Simulation summary

Q: What does r²SCAN+rVV10 give for Fm-3m Ar(111) on I41/amd ThSiO4(100)?
A: The interface separation energy is 0.214 J/m2, the shortest interfacial contact distance is 3.37 Å and the interface dipole barrier is -0.536 eV.